an N dangling bond (backed by three Ga) with added F near the interface of Al2O3 on Al0.25Ga0.75N(0001), 1.2 Å into the Al0.25Ga0.75N from interface 2, the N face, (000-1), of Al0.25Ga0.75N against Al2O3 | r2SCAN meta-GGA (remark: one site in one model; shallow levels aren't counted; a lower structure may be missing; the passivant doesn't stay bonded at the defect; the defect moves or rebonds away from this site; its depth differs with its charge) | stable charge with the Fermi level at the VBM of Al0.25Ga0.75N: 0.00 e | stable charge with the Fermi level at the CBM of Al0.25Ga0.75N: -2 e
Ga at the Si site near the SiO2-on-Al0.25Ga0.75N polar-face interfaces, 5.8 Å into amorphous SiO2 from interface 2 (N face, (000-1), of Al0.25Ga0.75N), site bonded to 4 O | HSE06 hybrid DFT (remark: one site in one model; shallow levels aren't counted; includes a wider rearrangement of the stack) | stable charge with the Fermi level at the VBM of Al0.25Ga0.75N: 2 e | stable charge with the Fermi level at the CBM of Al0.25Ga0.75N: -1 e
gallium dangling bond back-bonded to three N atoms with an Cl atom added, near the interface of Si3N4 on the polar faces of Al0.25Ga0.75N, 0.6 Å into Al0.25Ga0.75N from its metal-face (0001) plane, which forms interface 1 with Si3N4 | TASK (remark: one site in one model; shallow levels aren't counted; a lower structure may be missing; the passivant also bonds to other atoms; the carrier is trapped on other atoms nearby) | stable charge with the Fermi level at the VBM of Al0.25Ga0.75N: 1 e | stable charge with the Fermi level at the CBM of Al0.25Ga0.75N: 0.00 e